First-principles data

| compound | symmetry | system | theory | remark | result | experiment |
|---|---|---|---|---|---|---|
| calcium scandium niobium oxide Ca<sub>2</sub>ScNbO<sub>6</sub> | Fm-3m, no. 225 | - | HSE06+BSE | - | binding energy E<sub>bind</sub> of the lowest momentum-direct exciton 0.485 eV; n<sub>BSE</sub>(589 nm) 2.274 | - |
| B1 C4 Cu1 N4 | P-43m, no. 215 | (110)-plane biaxial strain: -1% | HSE06+BSE | - | binding energy E<sub>bind</sub> of the lowest momentum-direct exciton 1.614 eV; E<sub>opt</sub> (first bright exciton) 3.366 eV; n<sub>BSE</sub>(589 nm) 1.929 | - |
| strontium calcium molybdenum oxide SrCaMo<sub>2</sub>O<sub>8</sub> | I-4, no. 82 | - | HSE06+BSE | - | binding energy E<sub>bind</sub> of the lowest momentum-direct exciton 1.628 eV; E<sub>opt</sub> (first bright exciton) 3.807 eV; reflectance at 589 nm 12.11 %; real part of the complex refractive index at 589 nm 2.067 | - |
| orthorhombic perovskite BiInO<sub>3</sub> | Pna2<sub>1</sub>, no. 33 | (100)-plane biaxial strain: +2.25% | HSE06+BSE | - | binding energy E<sub>bind</sub> of the lowest momentum-direct exciton 0.463 eV; E<sub>opt</sub> (first bright exciton) 3.821 eV; absorption edge at α = 10 μm⁻¹ 3.716 eV; reflectance at 589 nm 19.95 %; real part of the complex refractive index at 589 nm 2.615 | - |
| B2 O5 Sr2 | Immm, no. 71 | - | HSE06+BSE | - | binding energy E<sub>bind</sub> of the lowest momentum-direct exciton 0.968 eV; n<sub>BSE</sub>(589 nm) 1.653 | - |
| C<sub>4</sub>H<sub>10</sub>N<sub>4</sub>O<sub>2</sub> | P2<sub>1</sub>/c, no. 14 | - | HSE06+BSE | - | binding energy E<sub>bind</sub> of the lowest momentum-direct exciton 1.462 eV; E<sub>opt</sub> (first bright exciton) 4.634 eV; n<sub>BSE</sub>(589 nm) 1.733 | - |
| C<sub>6</sub>H<sub>5</sub>FN<sub>2</sub> | P-1, no. 2 | at a pressure of 3 GPa | HSE06+BSE | - | binding energy E<sub>bind</sub> of the lowest momentum-direct exciton 1.678 eV; E<sub>opt</sub> (first bright exciton) 3.200 eV; n<sub>BSE</sub>(589 nm) 1.960 | - |
| F6 K1 P1 | R-3, no. 148 | - | G0W0+BSE | - | binding energy E<sub>bind</sub> of the lowest momentum-direct exciton 3.062 eV; E<sub>opt</sub> (first bright exciton) 10.70 eV; n<sub>BSE</sub>(589 nm) 1.379 | - |
| C<sub>4</sub>H<sub>5</sub>BrN<sub>2</sub>O | P-1, no. 2 | at a pressure of 1 GPa | HSE06+BSE | - | binding energy E<sub>bind</sub> of the lowest momentum-direct exciton 1.262 eV; E<sub>opt</sub> (first bright exciton) 3.927 eV; n<sub>BSE</sub>(589 nm) 1.899 | - |
| thortveitite (Sc<sub>2</sub>Si<sub>2</sub>O<sub>7</sub>) | - | at a pressure of 2.5 GPa | HSE06+BSE | - | binding energy E<sub>bind</sub> of the lowest momentum-direct exciton 1.142 eV; E<sub>opt</sub> (first bright exciton) 5.916 eV; n<sub>BSE</sub>(589 nm) 1.877 | Sc2Si2O7 (thortveitite, C2/m) at ambient pressure: refractive index = 1.793 (single crystal, at 589 nm, middle principal value) |
| C<sub>2</sub>H<sub>6</sub>O<sub>6</sub> | P2<sub>1</sub>/c, no. 14 | at a pressure of 6 GPa | HSE06+BSE | - | binding energy E<sub>bind</sub> of the lowest momentum-direct exciton 2.932 eV; E<sub>opt</sub> (first bright exciton) 4.391 eV; n<sub>BSE</sub>(589 nm) 1.716 | - |
| As1 F3 | Ama2, no. 40 | - | G0W0+BSE | - | binding energy E<sub>bind</sub> of the lowest momentum-direct exciton 2.130 eV; E<sub>opt</sub> (first bright exciton) 7.177 eV; absorption edge at α = 10 μm⁻¹ 6.963 eV; reflectance at 589 nm 4.435 %; real part of the complex refractive index at 589 nm 1.534; real part of the complex refractive index at 193 nm 1.958 | - |
| Ta2O5 | C2/m | - | HSE06+BSE | - | binding energy E<sub>bind</sub> of the lowest momentum-direct exciton 0.776 eV; E<sub>opt</sub> (first bright exciton) 4.102 eV; absorption edge at α = 10 μm⁻¹ 3.960 eV; reflectance at 589 nm 12.15 %; real part of the complex refractive index at 589 nm 2.070 | Ta2O5 (phase not stated): refractive index = 2.28 (at 400 nm) |
| Al1 O3 Si1 | P-31m, no. 162 | +2% strain applied along the [1-100] axis | HSE06+BSE | doubtful: the reference from which the result counts may be unsound | binding energy E<sub>bind</sub> of the lowest momentum-direct exciton 1.129 eV | - |
| C<sub>4</sub>H<sub>5</sub>N<sub>3</sub>O<sub>2</sub> | P1, no. 1 | - | HSE06+BSE | - | binding energy E<sub>bind</sub> of the lowest momentum-direct exciton 2.693 eV; E<sub>opt</sub> (first bright exciton) 2.292 eV | - |
| C<sub>3</sub>H<sub>12</sub>GaN | R3m, no. 160 | at a pressure of 4 GPa | HSE06+BSE | - | binding energy E<sub>bind</sub> of the lowest momentum-direct exciton 1.486 eV; E<sub>opt</sub> (first bright exciton) 5.487 eV; n<sub>BSE</sub>(589 nm) 1.805 | - |